Computed values

reaction [Y(OH)2(H2O)5]⁺(aq) ⇌ [Y(OH)3(H2O)4](aq) + H⁺(aq) / ωB97M-V/C-PCM//B3LYP-D4 with no outer waters and a literature proton hydration energy (remark: the same calculation in ωB97M-V/SMD missed its lab check) / pKa at 25 °C 9.8
reaction Ni(tmeda)Cl2* → NiCl2* + tmeda* on Si-terminated NiSi2(111), tmeda: tetramethylethylenediamine / optB88-vdW//rev-vdW-DF2 (remark: the same calculation in rev-vdW-DF2 missed its lab check; the path may rise further; a lower path, on which other bonds change too, may exist; it probably has a faster way to split; only an estimate, as no saddle converged) / activation barrier from the adsorbed reactant 0.73 eV / energy of the transition state relative to the gas-phase reactant -1.02 eV
amorphous indium gallium zinc oxide with an atomic ratio of In:Ga:Zn = 4:2:3, O atom (bonded to 1 Ga and 3 Zn at 1.89 to 2.09 Å), undefected host, quenched structure no. 3 / r²SCAN (remark: such values missed their lab check; a learned potential made the glass) / quadrupole coupling C_Q of ¹⁷O -3.27 MHz / field-gradient asymmetry η 0.36
gas-phase ligand exchange between TiF4 and Al(CH3)3 to form Ti(CH3)F3 and Al(CH3)2F / transition-state theory with Eckart tunneling on ωB97M-V//ωB97X-D3(BJ) (remark: not checked against measurements; overstated, as the saddle lies below the reactants) / log10 of the reaction probability per collision (100 °C, high-pressure limit) 0.0 / log10 of the reaction probability per collision (200 °C, high-pressure limit) -0.2 / log10 of the reaction probability per collision (300 °C, high-pressure limit) -0.7 / log10 of the reaction probability per collision (400 °C, high-pressure limit) -1.2